Within HSE06 hybrid DFT, Pca2₁ Hf0.25Zr0.75O2 with an uncompensated oxygen-vacancy concentration of 4.69% of the O sublattice (cell and ions relaxed to zero stress, single Zr24Hf8O61 SQS cell) (remark: not checked against measurements) is found to have a mean static permittivity (at fixed strain) of 23.6, a mean optical permittivity of 5.16, a static permittivity along the long axis a (at fixed strain) of 20.6, a static permittivity along b (at fixed strain) of 25.2 and a static permittivity along the polar axis c (at fixed strain) of 24.9.

monoclinic (P21/c) ZrO2 with Gd on 3.12% of the cation sites, Ga on 3.12% of the cation sites and compensating vacancies on 1.56% of the O sites (stress-free, one quasi-random Zr30GdGaO63 cell) was studied in DFT-LDA, where its mean static permittivity (at fixed strain) equals 19.5, its lowest principal static permittivity (at fixed strain) equals 16.6, its middle principal static permittivity (at fixed strain) equals 20.3 and its highest principal static permittivity (at fixed strain) equals 21.6.

Within r2SCAN+rVV10 with PBEsol's Born charges and ε∞, oxygen-deficient Al-doped rutile TiO2 (2 Ti-site Al and 1 O vacancy in 8 f.u.) (most stable configuration found, (101)-oriented film, +2% in-plane biaxial strain, P1 symmetry, axes of the ideal rutile cell, monodomain at 0 K and fixed strain) (remark: this method missed its lab check; the cell is polar, so this may be a frozen ferroelectric's response; undoped rutile TiO2 comes out much too soft) is found to have a mean static permittivity of 45.2, a static permittivity normal to the film of 62.8, a static permittivity along a of 27.6, a static permittivity along b of 28.6 and a static permittivity along c of 79.4.

Within r2SCAN meta-GGA, polar orthorhombic (Pca21) Hf0.5Zr0.5O2 ((001) film at +2% biaxial strain, one quasi-random Hf16Zr16O64 cell) (remark: not checked against measurements) is found to have a mean static permittivity (at fixed strain) of 26.4, a static permittivity normal to the film (at fixed strain) of 26.9, a mean optical permittivity of 4.86, a static permittivity along the long axis a (at fixed strain) of 21.5, a static permittivity along b (at fixed strain) of 30.6 and a static permittivity along the polar axis c (at fixed strain) of 26.9.

Mg-doped polar orthorhombic ZrO2 (Pca2₁) with Mg on 3.12% of cation sites and charge-compensating vacancies on 1.56% of O sites ((001) film, in-plane biaxial strain -1%, a single quasi-random Zr31MgO63 configuration) was studied in DFT (PBEsol) (remark: not checked against measurements), where its mean static permittivity (at fixed strain) equals 25.4, its static permittivity normal to the film (at fixed strain) equals 27.8, its mean optical permittivity equals 5.43, its static permittivity along the long axis a (at fixed strain) equals 21.6, its static permittivity along b (at fixed strain) equals 26.7 and its static permittivity along the polar axis c (at fixed strain) equals 27.8.

monoclinic P21/c ZrO2 with 6.25% cation-site Al doping and 1.56% of O sites vacant for charge compensation (coherent with the (001) plane of the polar phase at +3% biaxial strain, in its own most stable orientation, one SQS supercell (Zr30Al2O63)) was studied in r2SCAN meta-GGA (remark: not checked against measurements), where its mean static permittivity (at fixed strain) equals 19.6, its static permittivity normal to the film (at fixed strain, with its long axis in the film's plane and its twofold axis in the film's plane) equals 21.4, its mean optical permittivity equals 4.71, its lowest principal static permittivity (at fixed strain) equals 16.8, its middle principal static permittivity (at fixed strain) equals 20.2 and its highest principal static permittivity (at fixed strain) equals 21.9.

La-doped polar orthorhombic ZrO2 (Pca2₁) with La on 6.25% of cation sites and charge-compensating vacancies on 1.56% of O sites ((001) film, in-plane biaxial strain +2%, a single quasi-random Zr30La2O63 configuration) was studied in DFT (PBEsol) (remark: not checked against measurements), where its mean static permittivity (at fixed strain) equals 30.3, its static permittivity normal to the film (at fixed strain) equals 31.8, its mean optical permittivity equals 5.44, its static permittivity along the long axis a (at fixed strain) equals 24.9, its static permittivity along b (at fixed strain) equals 34.1 and its static permittivity along the polar axis c (at fixed strain) equals 31.8.

Within r2SCAN+rVV10 with PBEsol's Born charges and ε∞, (Sc, Ta) co-doped rutile TiO2 with 4 Sc and 4 Ta on Ti sites in 8 formula units (lowest arrangement found, stress-free, space group P-421m, the ideal rutile cell's axes a ≤ b, single domain at 0 K and fixed strain) (remark: this method missed its lab check; undoped rutile TiO2 comes out much too soft) is found to have a mean static permittivity of 33.7, a static permittivity along a of 35.7, a static permittivity along b of 35.7 and a static permittivity along c of 29.8.

charge-compensated Y/Ga co-doped polar orthorhombic ZrO2 (Pca2_1) with Y on 6.25% and Ga on 6.25% of cation sites and vacancies on 3.12% of O sites (cell and ions relaxed to zero stress, single Zr28Y2Ga2O62 SQS cell) was studied in r2SCAN+rVV10 (remark: linear only in small fields), where its mean static permittivity (at fixed strain) equals 36.0, its static permittivity along the long axis a (at fixed strain) equals 20.8, its static permittivity along b (at fixed strain) equals 27.4 and its static permittivity along the polar axis c (at fixed strain) equals 59.9.

polar orthorhombic (Pca21) ZrO2 with Ce on 6.25% of the cation sites, with the dopants filling adjacent cation planes in turn, normal to the polar phase's b axis (stress-free, Zr30Ce2O64 cell) was studied in HSE06 hybrid DFT, where its mean static permittivity (at fixed strain) equals 26.2, its static permittivity along the long axis a (at fixed strain) equals 21.8, its static permittivity along b (at fixed strain) equals 27.9 and its static permittivity along the polar axis c (at fixed strain) equals 28.8.

Within r2SCAN meta-GGA, polar orthorhombic (Pca21) ZrO2 with Gd on 3.12% of the cation sites and F on 1.56% of the anion sites (stress-free, one quasi-random Zr31GdO63F cell) is found to have a mean static permittivity (at fixed strain) of 25.7, a static permittivity along the long axis a (at fixed strain) of 21.7, a static permittivity along b (at fixed strain) of 27.7 and a static permittivity along the polar axis c (at fixed strain) of 27.7.

(Ga, Ta) co-doped rutile TiO2 with 3 Ga and 3 Ta on Ti sites in 8 formula units (one quasi-random cell, stress-free, space group Imm2, the ideal rutile cell's axes a ≤ b, single domain at 0 K and fixed strain) was studied in r2SCAN+rVV10 with PBEsol's Born charges and ε∞ (remark: this method missed its lab check; undoped rutile TiO2 comes out much too soft), where its mean static permittivity equals 46.4, its static permittivity along a equals 54.0, its static permittivity along b equals 54.0 and its static permittivity along c equals 31.3.

Al-doped tetragonal (P42/nmc) HfO2 with Al on 6.25% of cation sites and compensating vacancies on 1.56% of O sites (coherent with the (001) plane of the polar phase at +1% biaxial strain, in its own most stable orientation, one SQS supercell (Hf30Al2O63)) was studied in DFT (PBEsol) (remark: the same calculation in r2SCAN+rVV10 missed its lab check; the tetragonal cell is distorted, and is tetragonal only on average), where its mean static permittivity (at fixed strain) equals 30.8, its static permittivity normal to the film (at fixed strain, with its fourfold axis in the film's plane) equals 36.6, its lowest principal static permittivity (at fixed strain) equals 21.4, its middle principal static permittivity (at fixed strain) equals 34.1 and its highest principal static permittivity (at fixed strain) equals 36.9.

Sc:HfO2, tetragonal P42/nmc, 6.25% cation-site substitution with 1.56% compensating and 3.12% additional uncompensated O-site vacancies (cell and ions relaxed to zero stress, single Hf30Sc2O61 SQS cell) was studied in r2SCAN+rVV10 (remark: this method missed its lab check; the tetragonal cell is distorted, and is tetragonal only on average), where its mean static permittivity (at fixed strain) equals 26.7, its lowest principal static permittivity (at fixed strain) equals 20.0, its middle principal static permittivity (at fixed strain) equals 27.3 and its highest principal static permittivity (at fixed strain) equals 32.9.

Within DFT-LDA, perovskite-type SrHfO3 with 2 Sc on the Hf sublattice and 1 vacancy on the O sublattice per 8 formula units (0 K clamped monodomain response, lowest-energy atomic arrangement found, zero-stress geometry in Pm, axes apc ≤ bpc ≤ cpc) (remark: the same calculation in r2SCAN+rVV10 missed its lab check) is found to have a mean static permittivity of 25.1, a static permittivity along a of 26.8, a static permittivity along b of 24.3 and a static permittivity along c of 24.3.

In,Nb-codoped polar orthorhombic Hf0.5Zr0.5O2 (Pca2₁) with 12.5% In and 12.5% Nb on the cation sites (cell and ions relaxed to zero stress, single Hf12Zr12In4Nb4O64 SQS cell) was studied in HSE06 hybrid DFT, where its mean static permittivity (at fixed strain) equals 25.1, its static permittivity along the long axis a (at fixed strain) equals 20.7, its static permittivity along b (at fixed strain) equals 27.4 and its static permittivity along the polar axis c (at fixed strain) equals 27.1.

Within DFT (PBEsol), Pca2₁ ZrO2 with an uncompensated oxygen-vacancy concentration of 3.12% of the O sublattice ((111) film under -2% biaxial epitaxial strain, Zr32O62 cell) (remark: not checked against measurements) is found to have a mean static permittivity (at fixed strain) of 24.9, a static permittivity normal to the film (at fixed strain) of 26.4, a mean optical permittivity of 6.07, a static permittivity along the long axis a (at fixed strain) of 21.9, a static permittivity along b (at fixed strain) of 26.5 and a static permittivity along the polar axis c (at fixed strain) of 26.3.

Within DFT-LDA, In-doped tetragonal (P42/nmc) Hf0.5Zr0.5O2 with In on 18.8% of cation sites and compensating vacancies on 4.69% of O sites (cell and ions relaxed to zero stress, single Hf13Zr13In6O61 SQS cell) (remark: the same calculation in r2SCAN+rVV10 missed its lab check; the tetragonal cell is distorted, and is tetragonal only on average; nearer to cubic than to tetragonal) is found to have a mean static permittivity (at fixed strain) of 27.2, a lowest principal static permittivity (at fixed strain) of 23.7, a middle principal static permittivity (at fixed strain) of 27.5 and a highest principal static permittivity (at fixed strain) of 30.5.

LaScO3 with the perovskite structure ((001)-oriented film under -2% biaxial strain, space group P21/m, pseudocubic axes with a ≤ b, single domain, 0 K, constant strain) was studied in DFT (PBEsol) (remark: not checked against measurements), where its mean static permittivity equals 29.6, its static permittivity normal to the film equals 34.1, its static permittivity along a equals 26.1, its static permittivity along b equals 28.6 and its static permittivity along c equals 34.1.

Within r2SCAN+rVV10 with PBEsol's Born charges and ε∞, Ruddlesden-Popper Sr3Ti2O7 with 1 Zr for Ti in 2 formula units (stress-free, space group C2, the ideal Ruddlesden-Popper cell's axes a ≤ b, single domain at 0 K and fixed strain) (remark: this method missed its lab check; functionals disagree over twofold along one direction; the cell is polar, so this may be a frozen ferroelectric's response) is found to have a mean static permittivity of 139, a static permittivity along a of 195, a static permittivity along b of 195 and a static permittivity along c of 27.1.

monoclinic P21/c HfO2 doped with 6.25% Sn on the cation sites (coherent with the (111) plane of the polar phase at -2% biaxial strain, in its own most stable orientation, one SQS supercell (Hf30Sn2O64)) was studied in DFT-LDA (remark: not checked against measurements; the monoclinic phase is strongly distorted), where its mean static permittivity (at fixed strain) equals 19.7, its static permittivity normal to the film (at fixed strain, with its long axis at about 55° to the film's normal, its twofold axis at about 55° to the film's normal and the normal within its acute angle) equals 19.2, its mean optical permittivity equals 4.95, its lowest principal static permittivity (at fixed strain) equals 14.6, its middle principal static permittivity (at fixed strain) equals 19.3 and its highest principal static permittivity (at fixed strain) equals 25.3.

Mg-doped polar orthorhombic HfO2 (Pca2₁) with Mg on 3.12% of cation sites and charge-compensating vacancies on 1.56% of O sites ((001) film, in-plane biaxial strain 0%, a single quasi-random Hf31MgO63 configuration) was studied in r2SCAN+rVV10 (remark: not checked against measurements), where its mean static permittivity (at fixed strain) equals 20.7, its static permittivity normal to the film (at fixed strain) equals 21.6, its mean optical permittivity equals 4.66, its static permittivity along the long axis a (at fixed strain) equals 18.4, its static permittivity along b (at fixed strain) equals 22.1 and its static permittivity along the polar axis c (at fixed strain) equals 21.6.

HfO2 in the polar orthorhombic Pca2_1 phase ((001) epitaxial film, in-plane biaxial strain +1%) was studied in DFT-LDA (remark: not checked against measurements), where its mean static permittivity (at fixed strain) equals 22.0, its static permittivity normal to the film (at fixed strain) equals 21.5, its mean optical permittivity equals 5.16, its static permittivity along the long axis a (at fixed strain) equals 19.7, its static permittivity along b (at fixed strain) equals 24.8 and its static permittivity along the polar axis c (at fixed strain) equals 21.5.

Within DFT (PBEsol), tetragonal (P42/nmc) ZrO2 with N on 3.12% of the anion sites and compensating vacancies on 1.56% of the O sites (clamped to the polar phase's (001) plane at -2% biaxial strain, in its own lowest orientation, Zr32O61N2 cell) (remark: the same calculation in r2SCAN+rVV10 missed its lab check) is found to have a mean static permittivity (at fixed strain) of 44.4, a static permittivity normal to the film (at fixed strain, with its fourfold axis along the film's normal) of 20.9, a lowest principal static permittivity (at fixed strain) of 20.9, a middle principal static permittivity (at fixed strain) of 49.9 and a highest principal static permittivity (at fixed strain) of 62.4.

Within DFT-LDA, perovskite SrTiO3 with 1 Ge for Ti in 8 formula units (stress-free, space group R-3, pseudocubic axes a ≤ b ≤ c, single domain at 0 K and fixed strain) (remark: the same calculation in r2SCAN+rVV10 missed its lab check; functionals disagree over twofold along one direction; functionals disagree on whether it's polar; its symmetry isn't settled; omits the quantum motion that keeps real SrTiO3 non-polar) is found to have a mean static permittivity of 251, a static permittivity along a of 251, a static permittivity along b of 251 and a static permittivity along c of 251.

Within r2SCAN meta-GGA, Cr-doped tetragonal (P42/nmc) HfO2 with Cr on 12.5% of cation sites and compensating vacancies on 3.12% of O sites (cell and ions relaxed to zero stress, single Hf28Cr4O62 SQS cell) (remark: the same calculation in r2SCAN+rVV10 missed its lab check; the tetragonal cell is distorted, and is tetragonal only on average) is found to have a mean static permittivity (at fixed strain) of 25.5, a lowest principal static permittivity (at fixed strain) of 20.7, a middle principal static permittivity (at fixed strain) of 27.2 and a highest principal static permittivity (at fixed strain) of 28.4.

Within DFT-LDA, monoclinic (P21/c) Hf0.5Zr0.5O2 with Fe on 12.5% of the cation sites and compensating vacancies on 3.12% of the O sites (stress-free, one quasi-random Hf14Zr14Fe4O62 cell) (remark: the gap is narrow, which makes responses unsure) is found to have a mean static permittivity (at fixed strain) of 19.5, a lowest principal static permittivity (at fixed strain) of 16.5, a middle principal static permittivity (at fixed strain) of 19.8 and a highest principal static permittivity (at fixed strain) of 22.1.

Within HSE06 hybrid DFT, tetragonal (P42/nmc) ZrO2 doped with 12.5 cation% Ce clustered on neighboring cation sites (no external stress, supercell composition Zr28Ce4O64) (remark: the same calculation in r2SCAN+rVV10 missed its lab check) is found to have a mean static permittivity (at fixed strain) of 55.4, a lowest principal static permittivity (at fixed strain) of 19.8, a middle principal static permittivity (at fixed strain) of 72.5 and a highest principal static permittivity (at fixed strain) of 73.9.

a superlattice built from repeated rutile TiO2/GeO2 (101) bilayers (1/1 periodicity in cation planes, lattice fixed at its zero-stress parameters, space group P21/c, directions as in ideal rutile, single domain at T = 0 K) was studied in DFT (PBEsol) (remark: the same calculation in r2SCAN+rVV10 missed its lab check; a very soft mode makes the permittivity uncertain normal to the layers; undoped rutile TiO2 comes out much too soft), where its mean static permittivity equals 580, its static permittivity normal to the layers equals 111, its static permittivity along a equals 810, its static permittivity along b equals 830 and its static permittivity along c equals 102.

(Zn, F) co-doped anatase TiO2 (1 Zn_Ti + 2 F_O in 8 f.u.) (most stable of the configurations tested, unstressed P-42m structure, axes as in ideal anatase with a ≤ b, single-domain constant-strain values at 0 K) was studied in DFT (PBEsol) (remark: the same calculation in r2SCAN+rVV10 missed its lab check), where its mean static permittivity equals 50.1, its static permittivity along a equals 62.4, its static permittivity along b equals 62.4 and its static permittivity along c equals 25.5.

Within DFT-LDA, monoclinic (P21/c) ZrO2 with Sn on 12.5% of the cation sites (stress-free, one quasi-random Zr28Sn4O64 cell) is found to have a mean static permittivity (at fixed strain) of 19.0, a lowest principal static permittivity (at fixed strain) of 15.7, a middle principal static permittivity (at fixed strain) of 19.7 and a highest principal static permittivity (at fixed strain) of 21.6.

Within r2SCAN meta-GGA, monoclinic P21/c Hf0.5Zr0.5O2 with 6.25% cation-site Ca doping and 3.12% of O sites vacant for charge compensation (coherent with the (001) plane of the polar phase at 0% biaxial strain, in its own most stable orientation, one SQS supercell (Hf15Zr15Ca2O62)) (remark: not checked against measurements) is found to have a mean static permittivity (at fixed strain) of 18.4, a static permittivity normal to the film (at fixed strain, with its long axis along the film's normal and its twofold axis in the film's plane) of 15.9, a mean optical permittivity of 4.59, a lowest principal static permittivity (at fixed strain) of 15.5, a middle principal static permittivity (at fixed strain) of 19.8 and a highest principal static permittivity (at fixed strain) of 20.0.